| Compound | System | Theory | Remark | Result |
|---|---|---|---|---|
| clean W(110) | reaction [C2H3O2]* + MoO2(acac)2 → acac* + [C2H3O2]MoO2(acac)* (MoO2(acac)2 = bis(acetylacetonato)dioxomolybdenum) at a full inhibitor layer of acetic acid (bound by AcOH → C2H3O2* + ½ H2; 7.4 per nm²), 1.48 nm² cell, gas at 10 Pa | transition-state theory on rev-vdW-DF2//r²SCAN+rVV10 | not checked against measurements; a surface atom is drawn up, over an unknown barrier; from a constrained structure, not a true saddle; the final products' energy is unknown; with estimated vibrations | log10 of the net rate per site in s⁻¹, ignoring competing reactions (150 °C) -82.2; log10 of the net rate per site in s⁻¹, ignoring competing reactions (250 °C) -67.6; log10 of the net rate per site in s⁻¹, ignoring competing reactions (350 °C) -57.7 |
| bare Cu(100) | reaction RuO4 → RuO3* + O*, 1.01 nm² cell, gas at 10 Pa | transition-state theory on r²SCAN+rVV10 | this method missed its lab check on sticking probabilities; a higher saddle may lie on the way; the path was followed in a higher electronic state | log10 of the net rate per site in s⁻¹, ignoring competing reactions (150 °C) 4.3; log10 of the net rate per site in s⁻¹, ignoring competing reactions (250 °C) 4.2; log10 of the net rate per site in s⁻¹, ignoring competing reactions (350 °C) 4.1; log10 of the net rate per site in s⁻¹, ignoring competing reactions (450 °C) 3.8 |
| α-cristobalite SiO2(101) (Si-H coverage 4.9 nm⁻²) | reaction Si-H* + Hf(NEtMe)4 → Si-NEtMe* + HfH(NEtMe)3 (Hf(NEtMe)4 = tetrakis(ethylmethylamido)hafnium), 1.63 nm² cell, gas at 10 Pa | transition-state theory on rev-vdW-DF2//r²SCAN+rVV10 | this method missed its lab check on sticking probabilities; an unconfirmed saddle; with estimated vibrations | log10 of the net rate per site in s⁻¹, ignoring competing reactions (150 °C) -7.7; log10 of the net rate per site in s⁻¹, ignoring competing reactions (250 °C) -7.5; log10 of the net rate per site in s⁻¹, ignoring competing reactions (350 °C) -7.2; log10 of the net rate per site in s⁻¹, ignoring competing reactions (450 °C) -7.1 |
| amorphous HfO2 film surface with an areal OH density of 6.7/nm² | reaction O-H* + Hf(NMe2)4 → O-Hf(NMe2)3* + HNMe2 (Hf(NMe2)4 = tetrakis(dimethylamido)hafnium) at a full inhibitor layer of 1-octanethiol (bound by OctSH + OH* → C8H17S* + H2O; 4.2 per nm²), less one molecule per cell,, 1.19 nm² cell, gas at 10 Pa | transition-state theory on optB88-vdW//r²SCAN+rVV10 | not checked against measurements; a surface atom is drawn up, over an unknown barrier; an unconfirmed saddle; one patch of a glass that a learned potential made; the separated products may be too high; with estimated vibrations | log10 of the net rate per site in s⁻¹, ignoring competing reactions (150 °C) -13.4; log10 of the net rate per site in s⁻¹, ignoring competing reactions (250 °C) -11.8; log10 of the net rate per site in s⁻¹, ignoring competing reactions (350 °C) -10.8 |